- amorphous SiO₂ with 4.1 OH/nm², reaction O-H* + HfCp2Me2 → O-Hf(C5H5)2Me* + CH4 (HfCp2Me2 = bis(cyclopentadienyl)dimethylhafnium), A = 1.45 nm² per cell: ωB97M-V//r2SCAN+rVV10 (remark: r2SCAN+rVV10 missed its lab check on barriers; a lower path may exist; one patch of a glass that a learned potential made; the slab has a lower form) activation barrier from the adsorbed state 0.64 eV, ΔE_TS (vs. separated reactants) -0.66 eV